rev-vdW-DF2 gives the (100) surface of IrAgSi2 [Pmn21] (3.6 Å film) a density of states within about 0.2 eV of the Fermi level of 0.344 states/eV per atom.
DFT (PBE) gives CoNi3Ge2Si2 [Pm, monoclinic] a mean distance from Co to its 10 nearest neighbours of 2.517 Å.
DFT-LDA gives a neutral Nb vacancy in NbWAl6 [P4/mmm] (32-atom cell) a density of states within about 0.4 eV of the Fermi level of 0.420 states/eV per atom.
r2SCAN meta-GGA gives a substitutional molybdenum impurity at the titanium site (Mo_Ti) in TiTaSi4 [F222, orthorhombic] (1 out of 6) a lattice constant a of 4.761 Å, a lattice constant b of 8.310 Å, a lattice constant c of 8.589 Å, a mean distance from the doped site to its 14 nearest neighbours of 2.842 Å and a change in volume per atom of -0.287 %.
SCAN gives Cl substituting for B in YB2C2 [C2/m] (1 in 12) a density of states within about 0.4 eV of the Fermi level of 0.119 states/eV per atom.
DFT (PBEsol) predicts that the (11-20) surface of BaTl2 [P63/mmc] (7.9 Å film) has a work function of 3.39 eV.
r2SCAN meta-GGA gives the (110) surface plane of cubic AlN [F-43m, cubic] (t_film = 6.2 Å) a mean distance to the nearest neighbour of 1.817 Å, a distance between the film's outermost nuclei of 4.593 Å and a shortest distance between two atoms of 1.780 Å.
DFT (PBE) predicts that TiVSiGe [Pmm2] has a density of states within about 0.4 eV of the Fermi level of 0.690 states/eV per atom.
PW91 predicts that the (010) surface plane of Ge5Si [Imm2, orthorhombic] (18.2 Å thick hydrogen-passivated film) has a computed band gap of 0.60 eV.
MACE-MPA-0+D3(BJ) (machine-learned potential) gives ordered AcOBr0.75Cl0.25 [I4mm, tetragonal] a volume of 21.6 Å³/atom.
DFT (PBEsol) predicts that the (0001) surface plane of W2Mo5 [R-3m, rhombohedral] (t_film = 12.7 Å) has a mean distance to the nearest neighbour of 2.604 Å, a distance between the film's outermost nuclei of 11.24 Å and a shortest distance between two atoms of 2.460 Å.
DFT (PBE) predicts that ordered Na0.5Li0.5Sn2As2 [P2/m, monoclinic] has a formation energy of -0.25 eV/atom.
DFT (PBE) gives a substitutional arsenic impurity at the sulfur site (As_S) in NbMoSSe3 [P3m1, trigonal] (1 out of 4) (remark: doubtful: it includes the strain energy of another functional's geometry) a substitution energy of 2.00 eV.
PBE+D3 gives a neutral K-on-Rb antisite defect in ordered Rb0.5K0.5H [#166] (28 atoms per supercell, pure elements as reference) (remark: doubtful: it includes the strain energy of another functional's geometry) a formation energy of 0.01 eV.
PBE0@PBE gives CuPt-type In0.5Ga0.5P a computed smallest direct gap of 2.101 eV. In experiments on it, the band gap is 1.85 eV (CuPt-ordered, 298 K, ordered alloy, smallest gap observed).
r2SCAN meta-GGA predicts that TiSe [Pnma] has a density of states within about 0.4 eV of the Fermi level of 0.579 states/eV per atom.